formula, system, theory, remark, result
adsorbate-free Mo(110), "band of the C-H stretch of CH bonded to two C and three Mo (mixed with the C-H stretch of CH bonded to two C, Mo and Pt; the higher in wavenumber of 2 such; one mode per cell) at the reacting site after the step Pt(MeCp)Me3 → Pt(MeCp)Me2* + Me*, cell covering 1.1 square nanometres", rev-vdW-DF2, "other bonds also changed, which the equation doesn't show; the product may have lower forms", mean bond length ⟨r⟩ of the stretching bonds 1.105 Å
"hydroxylated α-cristobalite SiO2(101) (single silanols, 4.9 OH/nm²)", "band of the O-H stretch of hydrogen-bonded OH bonded to Si (the higher in wavenumber of 2 such; one mode per cell) at the reacting site before the step Sn-O-H* + HfCl4 → Sn-O-HfCl3* + HCl (earlier: SnCl4 binds at O-H and loses Cl as HCl, then H2O replaces the grafted group's Cl with OH, releasing HCl (three times)), cell covering 1.6 square nanometres", r²SCAN+rVV10, -, mean bond length ⟨r⟩ of the stretching bonds 0.979 Å; Cartesian interatomic force constant along the bond 41.1 eV/Å²; d(H···O) 1.76 Å
a-InGaZnO4 (6.9 OH/nm²), "band of the O-H stretch of OH bonded to Ga (one mode per cell) at the reacting site before the step O-H* + HfCl4 → O-HfCl3* + HCl, cell covering 1.2 square nanometres", r²SCAN+rVV10, "one small patch, and a learned potential made the glass", mean bond length ⟨r⟩ of the stretching bonds 0.961 Å; Cartesian interatomic force constant along the bond 50.2 eV/Å²
adsorbate-free Ir(111), "band of the Hf-Cl stretch of Cl bonded to Hf (2 modes per cell) at the reacting site after the step HfCl4 → HfCl3* + Cl*, cell covering 1.0 square nanometres", r²SCAN+rVV10, the product may have lower forms, mean bond length ⟨r⟩ of the stretching bonds 2.333 Å; Cartesian interatomic force constant along the bond 13.0 eV/Å²
OH–Si(111) with one OH on every atop site, "band of the symmetric Si-C stretch of CH3 bonded to Si (mixed with the symmetric Si-O stretch of O bonded to two Si; one mode per cell) at the reacting site after the step O-H* + SiMe3(NMe2) → O-SiMe3* + HNMe2, cell covering 1.2 square nanometres", r²SCAN+rVV10, an idealized termination; the product may have lower forms, mean bond length ⟨r⟩ of the stretching bonds 1.863 Å; Cartesian interatomic force constant along the bond 15.0 eV/Å²; contribution of the assigned motion to the band 74 %
hydroxylated m-HfO2(-111) with 2.3 terminal and 2.3 bridging OH groups per nm², "band of the O-H stretch of hydrogen-bonded OH bonded to two Hf (one mode per cell) at the reacting site after the step OH* + MeSO3H → O3SMe* + H2O, cell covering 1.3 square nanometres", r²SCAN+rVV10, the product may have lower forms, mean bond length ⟨r⟩ of the stretching bonds 0.966 Å; Cartesian interatomic force constant along the bond 47.1 eV/Å²; d(H···O) 2.02 Å
bare W(110), "band of the C-C stretch of CH bonded to two C and W (the 2nd highest in wavenumber of 3 such; one mode per cell) at the reacting site after the step aniline → NHPh* + H* (aniline dissociates at a bond to H), 1.1 nm² cell", rev-vdW-DF2, the product may have lower forms, mean bond length ⟨r⟩ of the stretching bonds 1.463 Å
adsorbate-free Ru(0001), "band of the O-C stretch of CH3 bonded to O (one mode per cell) at the reacting site before the step OMe* → H2C=O* + H* (earlier: OMe is adsorbed alone), cell covering 1.0 square nanometres", PBEsol, -, mean bond length ⟨r⟩ of the stretching bonds 1.430 Å
a-Al2O3 (7.2 OH/nm²), "band of the O-H stretch of OH bonded to two Al (the lower in wavenumber of 2 such; one mode per cell), cell covering 1.1 square nanometres", r²SCAN+rVV10, "one small patch, and a learned potential made the glass", mean bond length ⟨r⟩ of the stretching bonds 0.966 Å; Cartesian interatomic force constant along the bond 47.2 eV/Å²
adsorbate-free Cu(111), "band of the symmetric Cu-O stretch of O bonded to three Cu and Ru (2 modes per cell) at the reacting site after the step RuO4 → RuO3* + O*, cell covering 0.9 square nanometres", rev-vdW-DF2, the product may have lower forms, mean bond length ⟨r⟩ of the stretching bonds 2.052 Å
adsorbate-free Al(111), "band of the Al-Cl stretch of Cl bonded to Al (one mode per cell) at the reacting site after the step MoCl4* → MoCl3* + Cl* (earlier: MoCl5 dissociates at its bond to Cl), cell covering 1.1 square nanometres", rev-vdW-DF2, the product may have lower forms, mean bond length ⟨r⟩ of the stretching bonds 2.128 Å
"NH2/NH-terminated β-Si3N4(10-10) (4.5 NH2 nm⁻², 4.5 NH nm⁻²)", "band of the symmetric C-H stretch of CH3 bonded to N (the higher in wavenumber of 2 such; 3 modes per cell) at the reacting site after the step N-H* + Hf(NMe2)4 → N-Hf(NMe2)3* + HNMe2, cell covering 1.3 square nanometres", rev-vdW-DF2, the product may have lower forms, mean bond length ⟨r⟩ of the stretching bonds 1.112 Å